Computed values

crystal  system  theory  remark  longest Cl-Si bond length within the adsorbate [Å]
SiCl4 adsorbed on Si-terminated NbSi2(10-12) precovered with 9.1 Cl per nm²  1.53 nm² cell  rev-vdW-DF2  the surface itself rearranges; the layer rearranges into a lower form than its reference; the layer has a lower arrangement that the search missed; the search may have missed a lower arrangement of the layer; may include a further rebuilding of the surface  2.04
SiCl₄ adsorbate on the Si termination of TaSi₂(101̄2) with an existing CH₃ adlayer (6.5 CH₃ nm⁻²)  supercell area of 1.53 nm²  rev-vdW-DF2  the surface itself rearranges  2.04